The point defect Bi_Ca in alpha-PbO2-type calcium chloride (1-in-8 replacement) was studied in r2SCAN+D3(BJ)-ATM, where its calculated widest gap near the Fermi level equals 2.846 eV and its calculated gap between filled and empty levels equals 1.255 eV. As measured, undoped CaCl2 (Pnnm) has a band gap of 10.5 eV (single crystal, XPS and quantum yield).
The point defect S_Se in YSeO3F (P2_1/c, #14) (1-in-4 replacement) was studied in r²SCAN, where its lattice constant a equals 6.546 Å, its lattice constant b equals 6.901 Å, its lattice constant c equals 7.202 Å, its mean distance from the doped site to its 3 nearest neighbours equals 1.555 Å and its change in volume per atom equals -0.659 %.
Within r²SCAN, the point defect N_C (next to 3 Mn and 3 Ti) in Ti3MnC2As2 (P3m1, #156) (1-in-8 replacement) is found to have a density of states within about 0.4 eV of the Fermi level of 0.393 states/eV per atom, a spin polarisation near the Fermi level of -13.66 %, a net spin moment of the cell of 8.078 μB and a largest spin moment on one atom of 2.582 μB.
Within HSE06, the (11-20) Sn2Rh4YCa surface (P-6m2, #187) (11.1 Å thick layer) (remark: doubtful: it includes the strain energy of another functional's geometry) is found to have a surface energy of 1.32 J/m².
NaGeF2Br (P21/m) was studied in TASK (remark: doubtful), where its hole mass (harmonic mean over directions) equals 1.879 m_e.
The point defect Nb_Zr in AuZr4As (P4/mcc, #124) (1-in-16 replacement) was studied in PBEsol, where its density of states within about 0.4 eV of the Fermi level equals 0.773 states/eV per atom.
the (1 1 0) FeRuZrSc surface (F-43m, #216) (8.9 Å thick layer) was studied in HSE03 (remark: doubtful: it includes the strain energy of another functional's geometry), where its surface energy equals 1.37 J/m².
Within r²SCAN, the (100) surface of Fr2PtH2 (I4/mmm) (8.8 Å film) is found to have an ionization potential of 1.97 eV.
the (10-11) SnLiAs surface (R-3m, #166) (10.8 Å thick layer) was studied in LDA (remark: doubtful: it includes the strain energy of another functional's geometry), where its surface energy equals 0.52 J/m².
PtSn2S6 (C2/m, #12) was studied in rVV10, where its lowest optical phonon at the zone centre (negative if imaginary) equals 63.37 cm⁻¹.
the (1 0 0) Sn3Pd2Mg8 surface (Cmmm, #65) (8.7 Å thick layer) was studied in r2SCAN+rVV10 (remark: doubtful: it includes the strain energy of another functional's geometry), where its surface energy equals 0.66 J/m².
the (1 0 0) InTa2Se2S2 surface (Imm2, #44) (8.5 Å thick layer) was studied in TM, where its density of states within about 0.2 eV of the Fermi level equals 0.348 states/eV per atom.
A (101) film of LaRu2Sb2 (about 8 Å thick (on the ordered crystal's own axes), with P for the outermost Sb) was studied in MS0, where its density of states within about 0.2 eV of the Fermi level equals 0.884 states/eV per atom.
Within WC, AlFe4Hf (F-43m, #216) is found to have a density of states within about 0.4 eV of the Fermi level of 0.812 states/eV per atom, a spin polarisation near the Fermi level of -0.24 % and a largest spin moment on one atom of 1.560 μB.
Within r2SCAN-L, the (1 0 1) Hg2SiS4 surface (I-42m, #121) (15.1 Å thick layer) is found to have an electron affinity of 4.62 eV.
Within PBEsol, the (10-10) Ga2Ni2YMg surface (P-3m1, #164) (10.8 Å thick layer) is found to have a density of states within about 0.2 eV of the Fermi level of 0.677 states/eV per atom.